First-principles data

Calculations on 15R-silicon carbide (biaxial ε∥ = -1%, (0001) plane) with r2SCAN yield a cell parameter a of 3.047 Å, a lattice parameter c of 37.84 Å, a ρ of 3.281 g cm⁻³, a mean nearest-neighbour distance of 1.870 Å, a d_min(C–first shell) of 1.869 Å and a d_max from C to its first coordination shell of 1.892 Å. Experiment gives unstrained SiC (15R, R3m) a = 3.073, c = 37.7 Å (hexagonal axes) and a density of 3.21 g/cm³. Calculations on ZrPtS₄ (space group #12) with r2SCAN+rVV10 yield an effective mass of electrons of 0.41 m₀. Calculations on MgZn₂O₃ (space group #156) (under an applied pressure of 16 GPa) with PBEsol yield a relative change in volume ΔV/V0 of -9.065 %. With AM05, we obtain for ordered Sc₀.₅Ga₀.₅N (space group #166) (lattice fixed to that of ScInN₂) a calculated minimum vertical band gap of 1.176 eV. Calculations on iron monophosphide (FeP) (space group #62) (lattice fixed to that of FeAs) with PBE yield a mean nearest-neighbour distance of 2.314 Å and an average nearest-neighbor distance at the 6-coordinate P site of 2.416 Å. With PBEsol, we obtain for MoFeAl6 (space group C2/m) (+1.2% biaxial strain in the (100) plane) a d_max from Mo to its first coordination shell of 2.836 Å and an out-of-plane strain ε⊥ for the (100) orientation of -0.756 %. With MACE-MPA-0 (machine-learned potential), we obtain for ordered Na₀.₅Li₀.₅LaSn₂O₆ (space group #6) an enthalpy of formation of -2.28 eV atom⁻¹. Calculations on ordered MoS₁.₇₅Se₀.₂₅ (space group #6) (+1.5% [010] uniaxial strain) with PBE+D3(BJ) yield a cell volume per atom of 17.7 A^3/atom.